Simulation summary

orthorhombic Y2SiGe (space group #38) by rev-vdW-DF2 (remark: doubtful: it includes the strain energy of another functional's geometry) → ΔE_mix vs. Cmcm YSi and Cmcm YGe 9.949 meV/atom